Calculated properties

Compound; Symmetry; Case; Theory; Remark; Result
ordered ZnSe₀.₂₅S₀.₇₅; P-43m; Pd interstitial (Pdᵢ), ordered phase of the alloy; r²SCAN; this charge state isn't settled; Bader charge of the Pd atom (defect charge +2) 0.36 e
ferroelectric LiNbO3; R3c; interstitial Pd; r²SCAN; "the guest may have taken a host atom's site; this charge state isn't settled"; Bader charge of the Pd atom (defect charge +5) 1.60 e